Li2HgSiSe4 in I-4 | HSE06 | theoretical energy gap: 2.93 eV
francium thallium indium iodide (Fr2TlInI6) in Fm-3m | HSE06 | theoretical energy gap: 1.61 eV